- triclinic MnPd4Au (P-1): DFT (PBEsol) crystal density 12.67 g/cc, average distance from each atom to its closest neighbor 2.719 Å, lattice parameter a 3.863 Å, lattice parameter b 4.780 Å, lattice parameter c 5.549 Å, ⟨d_NN⟩ (Au site, 12-fold coordination) 2.766 Å
- FeRuGa (Cm): HSE06 hybrid DFT (remark: not the ground state; doubtful: it includes the strain energy of another functional's geometry) formation enthalpy -0.2 eV/atom
- tetragonal TiCu2Al (P4/mmm): LAK density of electronic states g(E) within roughly 0.2 eV on either side of the Fermi level 0.460 states/eV per atom, average Fermi velocity 6.048 10⁵ m/s, spin polarization P close to the Fermi level 8.10 %, highest spin magnetic moment among all atomic sites 0.725 μB
- rhombohedral SrSnZr2O6 (R3), at 16 GPa: DD-r2SCANH calculated energy band gap 4.1 eV